{"formula": "Al₅Ag₂Ti", "sg": "I4/mmm", "case": "same cell size and shape as TiCo₂Al₅", "xc": "BEEF-vdW", "computed Eg [eV]": 0.00}
{"formula": "Ag₂Au₆Mn", "sg": "C2/m", "case": "+1.2% (100) biaxial strain", "xc": "MGGAC", "computed Eg [eV]": 0.00}
{"formula": "TiB", "sg": "Pnma", "case": "+1.2% (010) biaxial strain", "xc": "HSE06 hybrid DFT", "computed Eg [eV]": 0.00, "lab value": "unstrained TiB (Pnma): band gap 0 eV (a metal, no gap)"}
{"formula": "HfSe₃", "sg": "P2₁/m", "case": "-1% (001) biaxial strain", "xc": "HSE06+D3(BJ)", "computed Eg [eV]": 0.83, "lab value": "unstrained HfSe3 (ZrSe3 type, P21/m): optical gap 1.02 eV (diffuse reflectance spectroscopy)"}
{"formula": "pyrochlore V₂Lu₂O₇", "sg": "Fd3̄m", "xc": "vdW-DF2", "computed Eg [eV]": 0.00}
{"formula": "Al₂TiLaO₆", "sg": "P4/mmm", "case": "same cell size and shape as LaYAl₂O₆", "xc": "r²SCAN+rVV10", "computed Eg [eV]": 0.00}
{"formula": "HgMg₃S₄", "sg": "P4̄3m", "xc": "optB88-vdW", "computed Eg [eV]": 1.86}
{"formula": "ZrSrO₃", "sg": "Pnma", "case": "+3% biaxial strain parallel to (100), zero out-of-plane strain", "xc": "GLLB-SC", "computed Eg [eV]": 6.58}
{"formula": "Ga₂MgTe₄", "sg": "P4̄2m", "xc": "DFT (PBEsol)", "computed Eg [eV]": 0.64}
{"formula": "MnCdNa₂Cl₆", "sg": "R3", "xc": "DD-r²SCANH", "computed Eg [eV]": 5.51}
{"formula": "GaCrB₂O₆", "sg": "R3̄", "case": "ferromagnetic alignment", "xc": "DFT-LDA", "computed Eg [eV]": 1.87}
{"formula": "Ti₂PSn", "sg": "P6₃/mmc", "xc": "HSE06 hybrid DFT", "computed Eg [eV]": 0.00}